Calculations on Cu4Au3Al (Immm) with r2SCAN yield a ⟨V_Bader⟩(Cu) of 11.5 Å^3, a ⟨V_Bader⟩(Au) of 20.0 Å^3 and a ⟨V_Bader⟩(Al) of 6.8 Å^3.
With r2SCAN, we obtain for Sc3NiAl3Sn2 (P-62m) a ⟨V_Bader⟩(Sc) of 12.2 Å^3, a ⟨V_Bader⟩(Ni) of 26.0 Å^3, a ⟨V_Bader⟩(Al) of 13.1 Å^3 and a ⟨V_Bader⟩(Sn) of 34.8 Å^3.
Calculations on ZrAuSn2 (P4/mmm) with r2SCAN yield a ⟨V_Bader⟩(Zr) of 15.8 Å^3, a ⟨V_Bader⟩(Au) of 23.9 Å^3 and a ⟨V_Bader⟩(Sn) of 22.6 Å^3.
With r2SCAN, we obtain for LaIr2Sn2 (P21/m) a ⟨V_Bader⟩(La) of 22.1 Å^3, a ⟨V_Bader⟩(Ir) of 24.9 Å^3 and a ⟨V_Bader⟩(Sn) of 19.7 Å^3.
Calculations on Ti5Sn2P2 (Cmce) with r2SCAN yield a ⟨V_Bader⟩(Ti) of 11.2 Å^3, a ⟨V_Bader⟩(Sn) of 29.3 Å^3 and a ⟨V_Bader⟩(P) of 19.8 Å^3.
With r2SCAN+rVV10, we obtain for CsPbHgCl5 (C2/c) a ⟨V_Bader⟩(Cs) of 38.6 Å^3, a ⟨V_Bader⟩(Pb) of 24.5 Å^3, a ⟨V_Bader⟩(Hg) of 25.5 Å^3 and a ⟨V_Bader⟩(Cl) of 35.3 Å^3.
With r2SCAN, we obtain for Y2RhIrAl (Imm2) a ⟨V_Bader⟩(Y) of 15.4 Å^3, a ⟨V_Bader⟩(Rh) of 27.6 Å^3, a ⟨V_Bader⟩(Ir) of 31.4 Å^3 and a ⟨V_Bader⟩(Al) of 10.7 Å^3.
With r2SCAN, we obtain for UCr2Si2 (I4/mmm) a ⟨V_Bader⟩(U) of 21.1 Å^3, a ⟨V_Bader⟩(Cr) of 12.9 Å^3 and a ⟨V_Bader⟩(Si) of 19.0 Å^3.
Calculations on Ba8RhCu2 (C2/m) with r2SCAN+rVV10 yield a ⟨V_Bader⟩(Ba) of 51.7 Å^3, a ⟨V_Bader⟩(Rh) of 40.9 Å^3 and a ⟨V_Bader⟩(Cu) of 37.9 Å^3.
With r2SCAN, we obtain for La3Al4Sn2 (P-62m) a ⟨V_Bader⟩(La) of 24.4 Å^3, a ⟨V_Bader⟩(Al) of 21.5 Å^3 and a ⟨V_Bader⟩(Sn) of 34.8 Å^3.
With r2SCAN+U, we obtain for Cu3(PO4)2 (P21/c) a ⟨V_Bader⟩(Cu) of 9.6 Å^3, a ⟨V_Bader⟩(P) of 2.8 Å^3 and a ⟨V_Bader⟩(O) of 12.8 Å^3.
With r2SCAN, we obtain for ScMgNb (P4/nmm) a ⟨V_Bader⟩(Sc) of 14.9 Å^3, a ⟨V_Bader⟩(Mg) of 24.3 Å^3 and a ⟨V_Bader⟩(Nb) of 25.8 Å^3.
With r2SCAN, we obtain for CaAu2F8 (Pnnm) a ⟨V_Bader⟩(Ca) of 11.9 Å^3, a ⟨V_Bader⟩(Au) of 18.6 Å^3 and a ⟨V_Bader⟩(F) of 15.1 Å^3.
Calculations on Ca2GaF7 (Pnma) with r2SCAN yield a ⟨V_Bader⟩(Ca) of 11.8 Å^3, a ⟨V_Bader⟩(Ga) of 6.4 Å^3 and a ⟨V_Bader⟩(F) of 14.7 Å^3.
Calculations on Ca10(PO4)6S (P-3) with r2SCAN yield a ⟨V_Bader⟩(Ca) of 12.1 Å^3, a ⟨V_Bader⟩(P) of 2.7 Å^3, a ⟨V_Bader⟩(O) of 14.8 Å^3 and a ⟨V_Bader⟩(S) of 33.8 Å^3.
Calculations on SrGaSi (P63/mmc) with r2SCAN yield a ⟨V_Bader⟩(Sr) of 20.0 Å^3, a ⟨V_Bader⟩(Ga) of 23.9 Å^3 and a ⟨V_Bader⟩(Si) of 27.7 Å^3.
With r2SCAN, we obtain for ScMo2O7F (P2/c) a ⟨V_Bader⟩(Sc) of 8.2 Å^3, a ⟨V_Bader⟩(Mo) of 9.2 Å^3, a ⟨V_Bader⟩(O) of 14.2 Å^3 and a ⟨V_Bader⟩(F) of 15.9 Å^3.
Calculations on CaMg3Ga2 (C2/m) with r2SCAN yield a ⟨V_Bader⟩(Ca) of 16.3 Å^3, a ⟨V_Bader⟩(Mg) of 9.3 Å^3 and a ⟨V_Bader⟩(Ga) of 46.3 Å^3.
Calculations on NaZn4As3 (R-3m) with r2SCAN yield a ⟨V_Bader⟩(Na) of 9.7 Å^3, a ⟨V_Bader⟩(Zn) of 15.6 Å^3 and a ⟨V_Bader⟩(As) of 29.8 Å^3.
With r2SCAN, we obtain for YPd6Zn (P4/mmm) a ⟨V_Bader⟩(Y) of 13.0 Å^3, a ⟨V_Bader⟩(Pd) of 17.1 Å^3 and a ⟨V_Bader⟩(Zn) of 11.5 Å^3.
Calculations on CsHgIrF6 (P312) with r2SCAN yield a ⟨V_Bader⟩(Cs) of 37.5 Å^3, a ⟨V_Bader⟩(Hg) of 21.5 Å^3, a ⟨V_Bader⟩(Ir) of 14.1 Å^3 and a ⟨V_Bader⟩(F) of 15.8 Å^3.
With r2SCAN, we obtain for BaY3Ru (P63/mmc) a ⟨V_Bader⟩(Ba) of 36.0 Å^3, a ⟨V_Bader⟩(Y) of 31.6 Å^3 and a ⟨V_Bader⟩(Ru) of 39.0 Å^3.
Calculations on NdMn2Si2 (I4/mmm) with r2SCAN yield a ⟨V_Bader⟩(Nd) of 19.4 Å^3, a ⟨V_Bader⟩(Mn) of 13.9 Å^3 and a ⟨V_Bader⟩(Si) of 20.8 Å^3.
Calculations on C2H3AgN3O4Re (P-1) with r2SCAN+rVV10 yield a ⟨V_Bader⟩(Ag) of 20.2 Å^3, a ⟨V_Bader⟩(Re) of 11.3 Å^3, a ⟨V_Bader⟩(C) of 8.0 Å^3, a ⟨V_Bader⟩(O) of 16.6 Å^3, a ⟨V_Bader⟩(N) of 12.1 Å^3 and a ⟨V_Bader⟩(H) of 4.2 Å^3.